Calculations on Cd4SSe3 [Pmm2, orthorhombic] with rev-vdW-DF2 yield an average volume per atom of 24.4 Å³ per atom.
With r²SCAN+D3(BJ)-ATM, we obtain for AgLi2F3 [Immm, orthorhombic] (at 4.5 GPa) an average volume per atom of 10.1 Å³ per atom.
Calculations on In2AlGaO6 [Cm] (-1.5% biaxial strain in the (100) plane) with PBEsol yield an average volume per atom of 11.9 Å³ per atom.
Calculations on FeSi (iron monosilicide) [F-43m, cubic] with PBEsol yield an average volume per atom of 16.6 Å³ per atom.